Calculated properties

Q: What does optB88-vdW give for AuCu5Sn6 (C2/m) (shear strain of +2.25% between the [001] and [010] directions)?
A: The average DOS within approximately ±0.4 eV of the Fermi level is 0.355 states/eV per atom.

Task: estimate the r²SCAN result for In5NiY3 (P-62m) (remark: without LO-TO splitting).
Answer: top zone-centre optical mode 170 1/cm

Q: What does EAM (force field) give for Ag3Co5 (Pmm2) (remark: without LO-TO splitting)?
A: The top zone-centre optical mode is 261 1/cm.

Task: estimate the PBEsol+DMFT result for Co2MnNi4Pd (P-4m2).
Answer: largest persistent d-electron local moment in the paramagnet 3.235 Bohr magnetons and max. instantaneous d moment 3.480 Bohr magnetons

Q: What does PET-OMAD-S (machine-learned potential) give for Pb3S3SnTe (Amm2)?
A: The enthalpy of formation is -0.5 eV per atom.

Q: What does r²SCAN give for Ag5Pt3 (P4/mmm) (remark: doubtful)?
A: The average DOS within approximately ±0.2 eV of the Fermi level is 0.678 states/eV per atom.

Task: estimate the PBEsol result for NiPd2Si8Ti5 (Pm) ((001) plane strained biaxially by +2%, remaining dimensions unchanged).
Answer: average DOS within approximately ±0.4 eV of the Fermi level 0.497 states/eV per atom, energy relative to the unstrained structure 10.99 meV per atom and average in-plane normal stress (+ tensile, − compressive) 6.179 GPa

Task: estimate the LDA result for Bi2Ge2Se7 (C2/m) (remark: doubtful: it relaxed to a cell whose proportions differ from the given one's by over 8%).
Answer: enthalpy of formation 0.0 eV per atom

Q: What does MGGAC give for AgCl6Fr2 (Fm-3m)?
A: The average DOS within approximately ±0.2 eV of the Fermi level is 0.678 states/eV per atom.

Q: What does PBEsol give for Mg2Cu2Si3 (C2/m)?
A: The enthalpy of formation is -0.1 eV per atom.

Q: What does HISS give for CsIBr (Cm) (remark: doubtful)?
A: The effective mass of electrons is 0.55 m_0.

Q: What does r²SCAN-L give for TaPt4Al5 (P4/mmm)?
A: The calculated band-gap energy is 0.0 eV.